formula; symmetry; method; remark; result
Ba2CuO2Cl2; I4/mmm, tetragonal; r²SCAN; -; "largest atomic moment 0.50 μB; magnetisation 0.00 T"
MnSiF6; Pnn2, orthorhombic; r²SCAN+U; the magnetic order is undecided; "largest atomic moment 4.25 μB; magnetisation 0.60 T; lead of parallel spins over the best other order 0.0 meV per magnetic atom"